DFT results

When tetragonal (P42/nmc) Hf0.5Zr0.5O2 with Nb on 12.5% of the cation sites and compensating vacancies on 3.12% of the cation sites (stress-free, one quasi-random Zr14Hf13Nb4O64 cell) is calculated with r2SCAN (remark: not checked against measurements; the tetragonal cell is distorted, and is tetragonal only on average), the minimum pseudocubic lattice parameter is 5.064 Å, the pseudocubic lattice parameter b_pc, with a_pc ≤ b_pc ≤ c_pc is 5.080 Å and the maximum pseudocubic lattice parameter is 5.228 Å.

We ran rev-vdW-DF2 on r²SCAN+rVV10 geometries on the reaction Al-O + HCl → Al-Cl + H-O of one molecule with one Al-O bond in amorphous Al2O3 network (single reaction site picked for a low TS: breaking bond 1.88 Å, first shell of attacked Al 5 O, first shell of leaving O 3 Al, angles to the bond at leaving atom 94° and 131°) (remark: the same calculation in r2SCAN+rVV10 missed its lab check on reaction energies; a learned potential made the glass; other bonds change too; the search is unsure in glasses with a metal; the molecule falls apart with no barrier; the attacked bond doesn't fully break) and found that its ΔE_rxn (vs. free molecule + empty glass, negative = favourable) is -0.21 eV.

When the aqueous-phase ligand exchange between [WO2(OH)2(H2O)2] and H3PO4 yielding [WO2(H2PO4)(OH)(H2O)2] + H2O (ligand, in any protonation state: phosphate) is calculated with ωB97M-V/SMD//B3LYP-D4 with 12 explicit outer waters plus a DLPNO-CCSD(T) correction found without them (remark: not checked against measurements, and ωB97M-V/SMD's mean absolute error on binding constants is 1.8 log units), the decadic logarithm of K_eq at 25 °C is 2.1.

We ran RPBE//rev-vdW-DF2 on the reaction SiCH3* + H* → CH4* + Si* on Si-terminated Mo3Si(110) and found that its transition-state energy relative to the separately adsorbed reactants is 1.83 eV.